DFT results

Hf₃Nb₃Sn₂ in R32, 1/1 superlattice / HSE06 hybrid DFT / volume 20.1 Å³ per atom
Sb₂SSe₂, nanosheet, double layer, interlayer rotation 180°, Se–Se eclipsed across the interface / DFT-LDA / calculated smallest direct gap 0.533 eV
Sc₆SiGeS₄ in Pmmn, 2/2 superlattice / HSE06 hybrid DFT / density of states within about 0.4 eV of the Fermi level 0.250 states/eV per atom
HoCsSe₂ in R3̄m / DFT (PBEsol) / lattice constant a 4.195 Å / lattice constant c 24.57 Å / density 6.064 g/cm³ / mean distance to the nearest neighbour 3.028 Å / mean distance from Se to its 3 nearest neighbours 2.858 Å